Compound & Symmetry & Method & Result \\
\hline
Cs2YPuS4 & P2/m & r2SCAN+rVV10 & average Bader charge of Cs 0.78 e; average Bader charge of Y 2.04 e; average Bader charge of Pu 1.83 e; average Bader charge of S -1.36 e \\
Ba12Sb5P2 & C2/m & r2SCAN+rVV10 & average Bader charge of Ba 1.19 e; average Bader charge of Sb -2.04 e; average Bader charge of P -1.92 e \\
Sc6SnP2Se3 & C2/m & r2SCAN & first-neighbor distance r(Sc–P) 2.61 Å; first-neighbor distance r(Sc–Se) 2.70 Å; first-neighbor distance r(Sc–Sn) 2.80 Å \\
NaPuWO4(SeO4) & I-4 & r2SCAN & electron effective mass in the ab plane 1.9 m_e; electron effective mass along [001] 10 m_e \\
K2PtPu3O12 & P1 & r2SCAN & absolute value of the spin moment μ_S at the Pu site (SOC included) 1.74 μB; total spin magnetization with SOC 1.87 μB per formula unit \\
CoMn2S4 & Fd-3m & r2SCAN & reflectance dip wavelength 650 nm; reflectance at the dip 26 % \\
Sc3Ir2Si4 & C2/m & r2SCAN & real part of the relative permittivity at 633 nm 4.8; Im(ε) at 633 nm 18 \\
Ag5Au6Ga & Cmmm & r2SCAN & Drude plasma energy ħΩ_p 6.87 eV; Fermi-surface rms average of v_F 10.5 ×10⁵ m/s; bulk resistivity × electron mean free path 11.5 ×10⁻¹⁶ Ω m²; minimum plasma frequency 6.71 eV; highest plasma frequency ω_p in any direction 7.06 eV; product of resistivity and electron mean free path along the most favourable axis 10.7 ×10⁻¹⁶ Ω m² \\
CmBr3 & Cmcm & r2SCAN+rVV10 & atomic volume 29.2 Å³ per atom \\
CeCr6S8 & R-3 & r2SCAN & Ce 5d electron count per atom (filled states) 1.5; Ce 4f electron count per atom (filled states) 1.3; Ce 4f-band center vs. E_F (occupied states) -0.80 eV; Cr 3d electron count per atom (filled states) 4.9; Cr 3d-band center vs. E_F (occupied states) -2.60 eV; S 3p electron count per atom (filled states) 4.7 \\
Nb2Pd9Cu & P4/mmm & r2SCAN & Drude plasma energy ħΩ_p 2.92 eV; Fermi-surface rms average of v_F 3.92 ×10⁵ m/s; bulk resistivity × electron mean free path 27.1 ×10⁻¹⁶ Ω m²; minimum plasma frequency 2.05 eV; highest plasma frequency ω_p in any direction 3.27 eV; product of resistivity and electron mean free path along the most favourable axis 21.7 ×10⁻¹⁶ Ω m² \\
SrPd2Ga3 & Cmcm & r2SCAN & first-neighbor distance r(Pd–Ga) 2.51 Å; shortest Ga–Ga bond length 2.56 Å; first-neighbor distance r(Sr–Ga) 3.25 Å \\